r2SCAN meta-GGA predicts that migration of the Sn interstitial in zirconium disilicide [Cmcm] (with b the longest axis and c the shortest) (remark: not checked against measurements) has an Em in the (010) plane of 2.01 eV, an Em (3D) of 2.95 eV and a dissolution energy of Sn at the rate-limiting saddle point (reference: bulk tin) of 5.84 eV.

rev-vdW-DF2 predicts that CH3 on Al(CH3)-covered, Al-terminated Al3Ti(110) (Al(CH3) coverage 5.7 nm⁻²) (surface cell area 1.4 nm²) (remark: this method missed its lab check on clean surfaces; the layer rearranges into a lower form than its reference; the search may have missed a lower arrangement of the layer) has a binding energy to the surface (negative if bound) of -2.06 eV and an adsorption energy difference from the bare surface (positive if weaker) of -0.12 eV.

harmonic transition-state theory on r²SCAN+rVV10//rev-vdW-DF2 gives IrF(ads) → Ir(ads) + F(ads) on Si-covered Ir(111) (16.5 Si atoms/nm²) (surface cell area 1.03 nm²) (remark: the same calculation in rev-vdW-DF2 missed its lab check on clean surfaces' barriers; the surface itself rearranges; the layer rearranges into a lower form than its reference; the layer has a lower arrangement that the search missed; counts from the reactant's rearranged layer; the top may be too high, as its layer is in a higher form than the reactant's; the layer is metastable) a log10 k_fwd (s⁻¹) at 200 °C of 7.3, a log10 k_fwd (s⁻¹) at 300 °C of 8.2 and a log10 k_fwd (s⁻¹) at 400 °C of 8.9.

rev-vdW-DF2 predicts that HI* → H* + I* on CH3-precovered Ru(0001) (6.9 CH3/nm²) (surface cell area 1.02 nm²) (remark: this method missed its lab check on clean surfaces' barriers; the saddle has no imaginary mode on a rigid slab; the clean surface's value is doubtful; the saddle is mainly another motion than the bond's breaking; it binds differently on the clean surface) has a change in transition-state energy from the clean surface, with both energies relative to the gas of 0.80 eV.

r²SCAN+rVV10 on rev-vdW-DF2 geometries predicts that an ordered monolayer of the sulfonic acid C18H38O3S (R-SO3H → RSO3* + H*, R = octadecyl, H* on a surface anion) on bare MgO(100) (3.25 molecules per nm², 2 per cell) (remark: not checked against measurements) has a reaction energy per molecule relative to the uncoated surface and gas-phase molecules (negative = favorable) of -3.70 eV.

r2SCAN meta-GGA gives migration of the Ge interstitial in dinickel silicide [Pnma] (short axis b, intermediate axis a, long axis c) a germanium Bader net charge in the minimum-energy state of 0.21 e, a magnetic moment of Ge in the lowest-energy state of 0 μ_B, a defect-induced volume change upon relaxation, lowest-energy state of 21.0 Å3, a shortest Ge-Ni distance in the lowest-energy state of 2.32 angstrom and a shortest Ge-Si distance in the lowest-energy state of 2.73 angstrom.

ωB97M-V//r²SCAN+rVV10 gives the reaction Al* + 3 F* + TMEDA(g) → Al vacancy + AlF3(TMEDA)(g) (TMEDA = tetramethylethylenediamine) at a top Al atom (originally bonded to 5 F) on AlF3 in amorphous form (1.39 nm² surface cell) (remark: not checked against measurements; one site of one small amorphous model) an overall reaction energy, normalised to the number of atoms removed of 1.96 eV.

ωB97X-D3(BJ) gives the gas-phase protolysis SiF3I + HI → SiF2I2 + HF a Si-I bond length in the first product (bond formed by the reaction) of 2.38 angstrom, a Si–I Mayer bond order in the first product (new bond) of 1.24, a q_Si (Hirshfeld, product 1) of 0.39 e, a d(H–F) of the new bond in the second product of 0.93 angstrom and a Mayer bond order between the newly bonded H and F atoms in the second product of 0.97.